DFT results

Compound & Case & Method & Remark & Initial-state chemical shift of the nitrogen 1s binding energy for one atom 1.7 Å from the centre of the defect, referenced to the perfect lattice [eV] & Initial-state E_B(defective) − E_B(pristine) for N 1s, averaged over 2 atoms 2.2 Å from the defect center [eV] & Initial-state chemical shift of the nitrogen 1s binding energy for one atom 3.2 Å from the centre of the defect, referenced to the perfect lattice [eV] & Initial-state chemical shift of the nitrogen 1s binding energy for one atom 3.6 Å from the centre of the defect, referenced to the perfect lattice [eV] & Initial-state ΔE_B(N 1s), defective minus perfect crystal, for a single atom 4.2 Å from the defect centre (lower signed value of 2 site types there) [eV] & Average initial-state N 1s core-level shift (CLS, binding-energy scale) from pristine bulk for 2 atoms in the shell 4.2 Å from the defect center, higher in value of the shell's 2 environments [eV] \\
\hline
wurtzite gallium(III) nitride & Be-on-Ga substitution neighboring an As-on-N substitution, net charge +1 e & r2SCAN & such values missed their lab check & 1.45 & 0.04 & 0.09 & 0.15 & 0.25 & 0.55 \\